r²SCAN run on AlRuNbMg (#216), (110) slab, film thickness 17.7 Å finished: surface energy = 2.03 J/m²
BEEF-vdW run on In2Y3La (#26), (110) slab, film thickness 9.3 Å (remark: doubtful: it includes the strain energy of another functional's geometry) finished: surface energy = 1.04 J/m²
PBEsol+D3(BJ) run on Zn2HgTe3 (#9), (010) slab, film thickness 19.8 Å (remark: doubtful: it includes the strain energy of another functional's geometry) finished: surface energy = 0.52 J/m²
r2SCAN+SOC run on TaTiB3 (#63), (001) slab, film thickness 10.7 Å (remark: doubtful: it includes the strain energy of another functional's geometry) finished: surface energy = 3.83 J/m²